DFT results

crystal	space group	case	functional	remark	a_iso(²⁷Al) [MHz]	axial part b of the aluminum-27 hyperfine interaction (A∥ = A_iso + 2b) [MHz]
α-Al2O3	R-3c	Y on Al's site next to Y on Al's site, charge -1, spin 1/2, about C1 symmetry, nucleus: Al with 6 O at 1.79 to 2.05 Å, 4.91 Å from the atom with the most spin	HSE	the isotropic part lacks core polarization	47.8	1.93
AlN	-	V_N–Ga_Al pair, charge 0, spin 1/2, about C1 symmetry, nucleus: Al with 3 N at 1.87 to 1.90 Å, 3.13 Å from the atom with the most spin	PBEsol on HSE06 geometries	the isotropic part lacks core polarization	133	11.1